DFT results

TiO2 with a rutile-type crystal structure, C2/c film in (111) orientation, strained +0.5% along both in-plane directions | r²SCAN+rVV10 (remark: not checked against measurements; its symmetry isn't settled) | mean distance between titanium and its coordinating neighbours: 1.957 Å | shortest Ti–ligand distance: 1.917 Å | effective number of nearest neighbors around Ti: 6 | maximum displacement of titanium atoms from their ideal sites: 0.05 Å | maximum displacement of oxygen atoms from their ideal sites: 0.01 Å